Computed values

## a-InGaZnO4 at a low density of 5.24 g/cm³, Zn atom (bonded to 4 O; 2.06 Å from the defect) at an O vacancy (charge 0; the missing O was bonded to 1 Ga and 2 Zn; nearest metals Ga at 1.6 Å, Zn at 1.7 Å, Zn at 2.1 Å, Zn at 2.9 Å and Ga at 3.0 Å)
LAK on r2SCAN geometries results
remark: such values missed their lab check; a learned potential made the glass; includes a lasting rearrangement of the glass
nuclear quadrupole coupling constant C_Q of ⁶⁷Zn: -21.0 MHz